Simulation summary

r²SCAN ΔSCF on r²SCAN+rVV10 geometries gives a surface Hf atom (bonded to 6 O, and to O of the adsorbate; 2.0 Å below the adsorbate-free surface's top heavy atom) beside intact adsorbed MeOH on HfO₂(1̄11) (monoclinic, hydroxylated, 2.3 terminal OH + 2.3 bridging OH + 2.3 H₂O per nm²) (surface coverage 0.76 nm⁻²) (remark: its lab check passed, but had no case like this; its calibration, in a metal, may not carry over; less sure for a transition metal in a compound) a binding energy E_b of the hafnium 4f7/2 level with respect to the vacuum level of the surface without adsorbates (calibrated to one measured line) of 21.13 eV.